Computed values

C24H12 [No. 14], at 2 GPa by rVV10 → lowest optical phonon at the zone centre (negative if imaginary) 51.69 cm⁻¹